Simulation summary

The complex formed by a nitrogen-for-oxygen substitution and a tungsten-for-hafnium substitution in ordered Hf0.5Zr0.5O2 [Pc, #7] (orthorhombic (polar), (001) planes occupied alternately by Hf and Zr, defect charge +1, O site with CN = 3, C1 local symmetry) was studied in RPBE at r2SCAN's lattice, where its d(N–W) at the defect equals 1.770 Å.